{"formula": "amorphous SiO2 surface with an OH density of 4.1 nm⁻²", "case": "reaction O-H* + SiMe3(NMe2) → O-SiMe3* + HNMe2 (first ligand exchange), slab model with a 1.45 nm² lateral cell", "xc": "rev-vdW-DF2//r²SCAN+rVV10", "remark": "r2SCAN+rVV10 missed its lab check on barriers; a barrierless path may exist; a higher saddle may lie on the way; one patch of a glass that a learned potential made; the saddle covers only a later part of the step; the saddle covers only part of the step", "E_a,rev (from adsorbed products) [eV]": 0.80}